{"formula": "Se6 Sn1 Ti1 Zr1", "sg": "Cm", "case": "2D slab, 2 layers", "xc": "PBE+D3(BJ)", "cleavage energy [J/m2]": 0.44}
{"formula": "ordered Bi₂Se₀.₅Te₂.₅", "sg": "P2/m", "case": "2D slab, 1 layer", "xc": "PBE+D3", "electron affinity [eV]": 4.31}